compound & symmetry & system & method & result \\
\hline
RhPdNiAl & F-43m & Cu substituting for Ni, 1 in 8 & GGA-PBEsol & electronic DOS in a window of about ±0.4 eV centered on the Fermi energy 1.083 states/eV per atom; near-E$_F$ spin polarization -40.72 %; total spin magnetic moment of the cell 5.947 μ_B; highest spin magnetic moment among all atomic sites 0.597 μ_B \\
SnSi$_3$C$_2$Ge$_2$ & P3m1 & - & MACE-MPA-0 (machine-learned potential) & bulk elastic modulus 95 GPa \\